We ran r2SCAN+rVV10 on a loss peak (mostly the O-H stretch of OH bonded to Si) in the infrared difference spectrum (after less before, reacting groups only, field normal to the surface, 20 cm-1 line width) of the step O-SiMe3* + MoO2Cl2 → O-MoO2Cl* + SiMe3Cl (earlier: SiMe3(NMe2) binds at O-H and loses NMe2 as HNMe2) on hydroxylated (101) face of α-cristobalite SiO2 with 4.9 OH nm⁻² present as single silanols (slab model with a cell area of 1.6 nm²) (remark: such values missed their lab check in r2SCAN+rVV10; the product may have lower forms) and found that its harmonic wavenumber is 3783 cm-1.